Simulation summary

- oxygen on a monolayer of Ni on Cu on Ni(111) at +3.5% strain: the mean of r²SCAN and BEEF-vdW (remark: may be unconverged) Φ(1/4 ML) − Φ(clean) 0.76 eV
- chemisorbed oxygen on Rh/Ir(111) capped with one monolayer of Ir: BEEF-vdW (Quantum ESPRESSO) (remark: may be unconverged) Φ(1/4 ML) − Φ(clean) 0.46 eV
- oxygen on a monolayer of Co on Os(0001) at -3% strain: the mean of r²SCAN and BEEF-vdW (remark: may be unconverged) Φ(1/4 ML) − Φ(clean) 0.58 eV
- chemisorbed oxygen on Rh/Re(0001) capped with one monolayer of Re: the mean of r²SCAN and BEEF-vdW (remark: may be unconverged) Φ(1/4 ML) − Φ(clean) -0.11 eV